Computed values

- MgBePbGeP4 in I-4, #82: PBEsol conduction-band effective mass 0.32 mₑ
- Sn6Se11S in Cm, #8: rev-vdW-DF2 (remark: doubtful) conduction-band effective mass 0.29 mₑ
- SiSbTe2S in P1, #1: PBEsol+D3(BJ) conduction-band effective mass 0.15 mₑ
- ZrSnPtS6 in Cm, #8, two-dimensional crystal, 1-layer slab: r2SCAN+rVV10 conduction-band effective mass 0.88 mₑ
- Sr8BiSb3O2 in Amm2, #38: MS-PBEl conduction-band effective mass 0.23 mₑ
- PbAt2 in P63mc, #186, two-dimensional crystal, layer count 4: rVV10 conduction-band effective mass 0.16 mₑ
- KRhTe2 in P-3m1, #164: HSE06 conduction-band effective mass 0.27 mₑ
- InSbS in Cm, #8: rev-vdW-DF2 conduction-band effective mass 0.18 mₑ
- SnZrBr6 in R-3, #148: r2SCAN conduction-band effective mass 0.57 mₑ
- Cs2BeO2 in C2/m, #12: r2SCAN conduction-band effective mass 0.42 mₑ
- Te2Se in P63mc, sheet, 1 layer: r2SCAN+D3(BJ) conduction-band effective mass 0.11 mₑ
- Ga4TeSe2S in Pm: PBEsol+D3(BJ) conduction-band effective mass 0.19 mₑ
- PbBiO2F in P21/m, #11: LDA conduction-band effective mass 0.50 mₑ
- KInSbH in R3m, #160: PBEsol conduction-band effective mass 0.07 mₑ
- Al2SiTe in I-42d, #122: optB88-vdW (remark: doubtful) conduction-band effective mass 0.36 mₑ
- BiSeI in P21/m, sheet, 1 layer: LDA conduction-band effective mass 0.22 mₑ